First-principles data

HSE06 run on Pt2BaP (I41/amd, tetragonal) finished: bulk modulus = 91 GPa
rMS-RPBEl run on HgAu2SiSe3Te (Cm, monoclinic) (remark: doubtful: it includes the strain energy of another functional's geometry) finished: energy of formation = -0.06 eV/atom
MS2 run on MgAgAs-type PtTiGe, under biaxial strain of +2.4% in the (110) plane finished: hole mass (harmonic mean over directions) = 0.620 m_e, energy relative to the unstrained cell = 15.88 meV/atom, mean in-plane stress, positive in tension = 6.066 GPa
TM run on FeCo2Ge (P4/mmm), +1.6% biaxial strain in the (001) plane, other dimensions held finished: density of states within about 0.2 eV of the Fermi level = 0.447 states/eV per atom, mean Fermi velocity = 3.928 10⁵ m/s, spin polarisation near the Fermi level = -10.33 %, largest spin moment on one atom = 2.848 μB
WC run on Ti2Al2O7 (C2/c, monoclinic), at 12 GPa finished: computed band gap = 2.96 eV
HSE06 run on Ba5SrLa2In8 (I4/mmm) finished: density of states within about 0.4 eV of the Fermi level = 0.537 states/eV per atom
HSEsol run on Ni2PtRh2Co3 (Cm, monoclinic) finished: density of states within about 0.2 eV of the Fermi level = 0.396 states/eV per atom, spin polarisation near the Fermi level = -41.58 %, largest spin moment on one atom = 2.277 μB
rVV10 run on C12H12N2Te2 (P-1), at 8 GPa finished: computed smallest direct gap = 0.880 eV
r2SCAN run on TaPt2S4Te2 (C2/m) finished: density = 7.398 g/cm³, mean distance to the nearest neighbour = 2.481 Å, lattice constant a = 18.68 Å, lattice constant b = 3.619 Å, lattice constant c = 6.396 Å, β of the conventional cell = 97.65 °
PBEsol run on GaInK2Te4 (I-4, tetragonal), I-4 site ordering, fraction of unlike pairs = 100% finished: volume = 37.0 Å³/atom
PBE+U run on Ga8Cu3Gd3 (Immm, orthorhombic) finished: volume = 18.2 Å³/atom
PBEsol run on WUN4 (P4/mmm, tetragonal), (001) plane strained biaxially by +1.5%, remaining dimensions unchanged (remark: without LO-TO splitting) finished: top optical phonon = 706 cm-1
SCAN+rVV10 run on ZnCd2Mg2S5 (R3m, rhombohedral) (remark: doubtful: it includes the strain energy of another functional's geometry) finished: energy of formation = -1.09 eV/atom
PBEsol run on ordered GeSe0.5Te0.5, freestanding sheet, uniaxially strained by +3% along a shortest lattice vector finished: mean electron mass = 0.10 m_e
PBEsol run on Y2HoO4I (P4/mmm, tetragonal), at the lattice parameters of HoBi2O4I finished: largest spin moment on one atom = 3.830 μB
HSE06 run on ordered Ta0.5Nb0.5Mo6 (R-3, rhombohedral), under biaxial strain of -0.75% in the (0001) plane finished: computed band gap = 0.00 eV
r2SCAN run on Ta2PbBaO6 (P4/mmm, tetragonal) finished: density of states within about 0.2 eV of the Fermi level = 0.335 states/eV per atom
WC run on Pb3Cd5S7Te (Cm, monoclinic) (remark: doubtful) finished: hole mass (harmonic mean over directions) = 1.580 m_e
HSE06 run on Ag3ZnCu2Gd6 (I4mm, tetragonal) finished: volume = 23.9 Å³/atom
AM05 run on InAgIrMg (F-43m, cubic) finished: density of states within about 0.4 eV of the Fermi level = 0.400 states/eV per atom
MS0 run on Pb2Sb2S3Po2 (P-3m1, trigonal) (remark: doubtful: it includes the strain energy of another functional's geometry) finished: energy of formation = -0.23 eV/atom
PBEsol run on Ta5CN4 (R-3m, rhombohedral) (remark: doubtful) finished: density of states within about 0.2 eV of the Fermi level = 0.411 states/eV per atom
PET-OMAD-S (machine-learned potential) run on AuAgCa4O6 (Cmcm, orthorhombic), at 20 GPa finished: volume = 11.5 Å³/atom
r2SCAN run on BiAlBr6 (R-3) finished: mean electron mass = 0.90 m_e
HISS run on MgCd2Sn2O5 (Cm) finished: mean electron mass = 0.56 m_e
PBEsol run on CoPdAu2In (P3m1) finished: energy of formation = 0.07 eV/atom
PET-OMat-S (machine-learned potential) run on In3Nb4 (I4/mmm, tetragonal) finished: elastic constant C44 = 51.22 GPa, Poisson's ratio (Hill average) = 0.328, longitudinal speed of sound in a polycrystal = 4.457 km/s, transverse speed of sound in a polycrystal = 2.254 km/s, elastic Debye temperature = 276.2 K
r²SCAN+rVV10 run on Sb4Se4TeS (C2/m) finished: lattice constant a = 19.68 Å, lattice constant b = 4.055 Å, lattice constant c = 6.983 Å, density = 5.781 g/cm³, mean distance to the nearest neighbour = 2.822 Å, β of the conventional cell = 97.09 °
DD-RSH-CAM run on CoCdCsH6 (P312, trigonal), at 3 GPa finished: computed smallest direct gap = 4.966 eV
PBEsol run on GaMnNi2 (I4/mmm, tetragonal) (remark: doubtful: the average over energy may be far from the value at the Fermi level itself, and can even change the other way) finished: density of states within about 0.2 eV of the Fermi level = 0.457 states/eV per atom, spin polarisation near the Fermi level = 5.08 %
HSE06 run on Sn8S4SeTe3 (C2/m, monoclinic), +2% [001] uniaxial strain, lateral dimensions fixed finished: computed band gap = 0.00 eV
PBEsol run on PbFCl-type lanthanum sulfofluoride, under biaxial strain of -0.5% in the (001) plane (remark: doubtful) finished: static permittivity = 17.0